Calculated properties

Formula	Symmetry	System	Theory	Remark	Result
Ca4Al3Si	Pmm2, No. 25	Zn(Si) center, 1 in 4	BEEF-vdW	-	substitution energy E_sub 0.6 eV
Au3InGaSb	P2_1/m, No. 11	-	HSEsol	-	calculated E_gap 0.0 eV
MgMoO4	Cmcm, No. 63	V(Mg) (q = 0) center, 36-atom cell, from the pure elements	r2SCAN	-	E_f 10.5 eV
BaLaCuS3	P2_1/m, No. 11	(010) surface, 4.1 Å film	PBEsol	-	EA 2.4 eV
Hf3TiPd2	P4mm	neutral Pd vacancy (8-fold site), 24-atom cell, from the pure elements	HSE06	doubtful: it includes the strain energy of another functional's geometry	E_f 2.7 eV
CsAuTe	Pmma, No. 51	(001) surface, 7.3 Å film	EV93	-	calculated lowest direct bandgap 1.541 eV
Bi2Si3O9	P6_3/m, No. 176	K(Bi) center, 1 in 4	PBEsol+SOC	-	calculated largest spacing between adjacent energy levels near the Fermi level 1.727 eV; calculated occupied-unoccupied gap 1.146 eV
Rb2CaNiF6	Fm-3m, No. 225	Cu(Ni) center, 1 in 4	HSE06	-	calculated occupied-unoccupied gap 4.114 eV; net magnetic moment of the simulation cell (spin only) 7 μB; largest local spin magnetic moment μ_spin 1.797 μB